First-principles data

- gas-phase electron-impact dissociative ionization e + PH$_2$I → PH$_2$⁺ + I + 2e: ωB97M-V//ωB97X-D3(BJ) (remark: not checked against measurements) thermochemical threshold at 0 K 11.78 eV
- gas-phase dissociative ionization e⁻ + AsH2(OEt) → AsH2⁺ + OEt + 2 e⁻: PBE0-D3(BJ)//ωB97X-D3(BJ) (remark: not checked against measurements; a structure keeps a stray imaginary mode) thermochemical threshold at 0 K 12.14 eV
- gas-phase dissociative ionization e⁻ + SeH(iPr) → Se(iPr) + H⁺ + 2 e⁻: r2SCAN-D4//ωB97X-D3(BJ) (remark: not checked against measurements) thermochemical threshold at 0 K 16.78 eV
- PF$_3$⁻ formation from Pd(PF$_3$)$_2$ by gas-phase DEA with loss of neutral Pd(PF$_3$): r2SCAN-D4//ωB97X-D3(BJ) (remark: not checked against measurements) thermochemical threshold at 0 K 1.64 eV
- the gas-phase ion-pair formation e⁻ + Sc(NH2) → Sc⁺ + NH2⁻ + e⁻: CCSD(T)//ωB97X-D3(BJ) (remark: not checked against measurements; spin-contaminated) thermochemical threshold at 0 K 9.63 eV
- gas-phase dissociative ionization e⁻ + MoPhCl5 → MoCl5⁺ + Ph + 2 e⁻: ωB97M-V//ωB97X-D3(BJ) (remark: not checked against measurements) thermochemical threshold at 0 K 10.09 eV
- Br⁻ production by DEA to gas-phase ZrBr$_3$ with ZrBr$_2$ as the neutral fragment: PBE0-D3(BJ)//ωB97X-D3(BJ) (remark: not checked against measurements) thermochemical threshold at 0 K 1.28 eV
- gas-phase dissociative electron attachment e⁻ + HfCp2(NH2) → HfCp2⁻ + NH2: B2GP-PLYP-D3(BJ)//ωB97X-D3(BJ) (remark: not checked against measurements) thermochemical threshold at 0 K 4.42 eV